Calculated properties

BaNi3(CO3)4 (R32, No. 155) was studied in r²SCAN+U, where its ΔE_hull equals 66 meV/atom and its ρ_calc equals 4.29 g/cm³. Within r²SCAN+rVV10, BiInCl6 (C2, No. 5) is found to have a ⟨q_Bader⟩(Bi) of 1.76 e, a ⟨q_Bader⟩(In) of 1.74 e and a ⟨q_Bader⟩(Cl) of -0.58 e. NaAg2Br2Cl (Cmc2_1, No. 36) was studied in r²SCAN+rVV10, where its electron DOS effective mass equals 0.34 m_0, its conduction band effective density of states N_c at 300 K equals 5e+18 cm^-3, its energy separation to the next conduction band equals 1.92 eV, its valence-band hole effective mass equals 2.9 m_0, its density of states effective mass of holes equals 4.8 m_0 and its 300 K effective density of valence-band states N_V equals 2.6e+20 cm^-3. Within DFT-r2SCAN, Ba5MgAg4 (P4/mmm) is found to have an intraband plasma frequency of 3.77 eV, an rms Fermi velocity ⟨v_F²⟩^(1/2) of 4.62 ×10⁵ m/s, a ρλ of 17.3 ×10⁻¹⁶ Ω m², a smallest principal plasma frequency of 3.73 eV, a max. plasma freq. of 3.84 eV and a ρ × λ (best axis) of 16.9 ×10⁻¹⁶ Ω m². Within DFT-r2SCAN, Zr5Sn3N (P6_3/mcm, No. 193) is found to have a shear modulus of 75.0 GPa, an elastic modulus of 188 GPa, a Poisson's ratio (μ) of 0.25, a ρ_calc of 7.67 g/cm³, a K of 127 GPa and an elastic anisotropy index Aᵁ of 0.04. Within DFT-r2SCAN, Hf2Pd3Zn (P4mm, No. 99) is found to have a ħω_p (intraband, unscreened) of 3.57 eV, a minimum principal-axis bare plasma energy ħω_p,min of 2.65 eV, a lowest-energy plasmon of 11.72 eV, an absorptance averaged over the solar spectrum in the opaque limit of 53 %, a daylight transmittance of a 10 nm film of 29 % and a hyperbolic spectral bandwidth Δ(ħω) of 0.00 eV. Within DFT-r2SCAN, MnPd4PtP (P4/mmm, No. 123) is found to have a total DOS at the Fermi energy calculated with SOC of 0.28 per eV per atom. Within DFT-r2SCAN, TiFe3Ni12 (P4/mmm, No. 123) is found to have a shortest Fe–Ni bond length of 2.48 angstrom, a first-neighbor distance r(Ni–Ni) of 2.48 angstrom and a shortest Ti–Ni bond length of 2.49 angstrom.